Computed values

bare non-crystalline Al2O3 was studied in r²SCAN ΔSCF on r²SCAN+rVV10 geometries (remark: one small patch, and a learned potential made the glass; its calibration, in a metal, may not carry over), where its core-level Al 2p3/2 binding energy (interior line, about 4 Å deep, from the vacuum level, calibrated to one measured line) equals 80.01 eV.